crystal, symmetry, theory, remark, net spin moment [μB per atom]
In2Ca8O11, C2/m, DFT (r2SCAN), -, 0.0
V4Cu2O11, C2/m, r²SCAN+U+rVV10, -, 0.0
Zr16N17, P-1, DFT (r2SCAN), -, 0.0
Os4LaB4, P42/n, DFT (r2SCAN), -, 0.0
Bi3Sr8SbO18, P-1, DFT (r2SCAN), -, 0.0
Ba4Cu3O6F2, I4/mmm, r²SCAN+U, -, 0.0
Al2SiC, R-3m, DFT (r2SCAN), -, 0.0
LaAs3O9, C2221, DFT (r2SCAN), -, 0.0
Ti5S2, I4/mmm, r²SCAN+rVV10, -, 0.0
MoIn18N20, Pmn21, DFT (r2SCAN), -, 0.0
AlRh2Fe3, Cmmm, DFT (r2SCAN), -, 1.6
NbAlN2, P63/mmc, DFT (r2SCAN), -, 0.0
CrAlS3, P3m1, r²SCAN+rVV10, the magnetic order is undecided, 0.6
ScZr3N5, Cm, DFT (r2SCAN), -, 0.0
AgCdSCl, P-4m2, HSE06+D3, -, 0.0
cadmium(II) sulfide, C2/m, r²SCAN+rVV10, -, 0.0